Calculations on the band of the Si-H stretch of SiH bonded to C and two Si (one mode per cell) at the reacting site after the step SiH4(g) → SiH3* + H* (at the two atoms of one dimer (bare Si and bare C)) on clean Si(001)-2×1 (2.4 nm² cell) with r2SCAN+rVV10 (remark: the structure has an imaginary mode, so may not be a minimum; the product may have lower forms) yield an ω_harm of 2169 cm^-1, a fundamental frequency in the Morse oscillator model of 2089 cm^-1 and a harmonic frequency with H replaced by D of 1560 cm^-1.
Calculations on the band of the torsion of OH bonded to Si (mixed with the C-C stretch of CH3 bonded to C; the higher in wavenumber of 2 such; one mode per cell) at the reacting site after the step O-H* + Hf(NEtMe)4 → O-Hf(NEtMe)3* + HNEtMe on a-SiO2 (4.1 OH/nm²) (cell covering 1.5 square nanometres) with rev-vdW-DF2 (remark: such values missed their lab check in r2SCAN+rVV10; one small patch, and a learned potential made the glass; the product may have lower forms) yield an ω_harm of 1026 cm^-1.